First-principles data

r²SCAN run on hexagonal PdAu15 (P-6m2, hexagonal) finished: max. phonon frequency = 157 cm⁻¹, arithmetic mean of the phonon frequencies = 86 cm⁻¹, first-moment Debye temperature = 165 K, width of the widest forbidden frequency range between phonon bands = 0 cm⁻¹, zero-point vibrational energy = 16.0 meV atom⁻¹, constant-volume specific heat capacity at 298 K = 0.128 kJ/(kg K)